First-principles data

| Formula | System | Functional | Remark | ΔE vs. 0.75 rocksalt MgO + 0.25 wurtzite BeO [meV per formula unit] |
|---|---|---|---|---|
| rocksalt MgO/BeO (111) superlattice | period of 3 + 1 cation planes, relaxed to zero stress | DFT-LDA | not checked against measurements; the rock-salt cell is probably only metastable | 268.4 |